Simulation summary

| formula | symmetry | system | experiment | method | remark | electron affinity [eV] |
|---|---|---|---|---|---|---|
| (11$\bar{2}$0) Ga$_{3}$B$_{2}$NP$_{4}$ surface | R3m | 3.4 Å slab | - | HISS+SOC | - | 3.46 |
| (110) SrSiAs$_{2}$ surface | I$\bar{4}$2d | 12.6 Å slab | - | MS2 | - | 2.89 |
| (010) ordered Sc$_{0.8}$Ga$_{0.2}$N surface | Immm | 8.9 Å slab | - | r²SCAN | - | 3.00 |
| (11$\bar{2}$0) Y$_{2}$CF$_{2}$ surface | P$\bar{3}$m1 | 10.9 Å slab | - | r²SCAN | - | 1.65 |
| (311) Si surface | - | d$_{slab}$ = 9.8 Å, hydrogen termination | - | LDA | - | 3.88 |
| ZrOTe | P4/nmm | two-dimensional (2D) nanosheet, 2-layer | - | HISS+SOC | - | 4.22 |
| (11$\bar{2}$0) ordered Cd$_{0.4}$Zn$_{0.6}$S$_{0.2}$Te$_{0.8}$ surface | R3m | 6.5 Å slab | - | HISS | - | 3.33 |
| Tl2ReCl2Br4 | C2/m | (001) surface, 11.8 Å film | - | HLE16 | not the ground state | 5.87 |
| (001) TeSe surface | P2$_{1}$2$_{1}$2$_{1}$ | 5.6 Å slab | - | AM05 | - | 3.47 |
| (010) ordered Rb$_{0.2}$Na$_{0.8}$I surface | C2/m | 9.3 Å slab | - | PBEsol | - | 2.26 |
| InGa3N2As2 | P3m1 | (11-20) surface, 3.6 Å film | - | r²SCAN | - | 3.41 |
| ZrS$_{2}$ | R$\bar{3}$m | two-dimensional (2D) nanosheet, thickness 1 layer | - | rVV10 | - | 5.39 |
| (001) HgSe surface | Pmmn | 6.4 Å slab | - | r²SCAN | - | 4.54 |
| (11$\bar{2}$0) RbScS$_{2}$ surface | R$\bar{3}$m | 5.7 Å slab | - | LDA | - | 3.05 |
| SrS3 | - | (100) film, about 13 Å thick, with Se for the outermost S | - | HSE06 | - | 3.66 |
| BaCaAsF | - | (101) thin film, approximately 8 Å thick, indexed in the unit cell of the ordered structure | - | sX-LDA | - | 2.17 |
| ordered Hf$_{0.5}$Zr$_{0.5}$STe | - | two-dimensional (2D) nanosheet | - | mBEEF | - | 5.12 |
| (100) BaCaCdAs$_{2}$ surface | Cmc2$_{1}$ | 6.6 Å slab | - | r2SCAN+rVV10 | - | 3.15 |
| (110) Ba$_{2}$CaFeO$_{6}$ surface | Fm$\bar{3}$m | 11.5 Å slab | - | HSE06 | doubtful | 4.36 |
| (010) HgGa$_{2}$Se$_{2}$ surface | C2/m | 3.7 Å slab | - | PBEsol | - | 3.79 |
| CsIO3 | Pmn21 | (110) surface, 15.0 Å film | - | r2SCAN+rVV10 | - | 2.15 |
| (110) Pb$_{4}$SnSe$_{5}$ surface | C2/m | 8.1 Å slab | - | N12 | - | 3.34 |
| (010) MgAgInSe$_{3}$ surface | Cm | 4.2 Å slab | - | HSE06 | - | 3.56 |
| (001) GaSb surface | P4$_{2}$/mnm | 8.7 Å slab | GaSb (zincblende, F-43m): electron affinity = 4.03 eV (298 K) | LDA | - | 4.44 |
| K2W2O7 | P21/c | (010) surface, 13.7 Å film | - | PBEsol | - | 3.41 |
| YSeO3F | P21/c | (001) surface, 10.6 Å film | - | vdW-DF3-opt2 | - | 3.54 |
| Nb$_{3}$SBr$_{7}$ | P3m1 | two-dimensional (2D) nanosheet, thickness 1 layer | - | rVV10 | doubtful | 5.22 |
| (010) IrSiTe surface | P2$_{1}$/c | 12.5 Å slab | - | LDA | - | 4.98 |
| Cd5STe4 | Imm2 | (100) surface, 9.0 Å film | - | mBEEF | - | 3.97 |
| (010) Y$_{2}$LuScO$_{6}$ surface | P2$_{1}$/c | 10.9 Å slab | - | HSE06 | - | 1.71 |
| (11$\bar{2}$0) Rb$_{3}$OI surface | P6$_{3}$/mmc | 15.4 Å slab | - | PBEsol | - | 1.13 |
| (100) ordered Mg$_{0.2}$Cd$_{0.8}$Se surface | I$\bar{4}$ | 19.1 Å slab | - | HISS | - | 4.75 |